Crystal  Space group  System  Theory  Net moment [μB per atom]
TmSeO3Cl  Pnma  -  DFT (PBEsol)  0.33
VPd₂NiGe₂  P4̄m2  -  hybrid DFT (HSE06)  0.56
MnBiO₄  I4₁/amd  (110) facet, t_film = 5.1 Å  HISS  0.33
VS₂  Cmcm  -  HSE06+D3(BJ)  0.33